Simulation summary

Sn₂OF₂ (C2/m); r2SCAN+rVV10; occupation n_2p per F atom: 5.6; VBM-referenced center of mass of the occupied F 2p partial DOS: -4.99 eV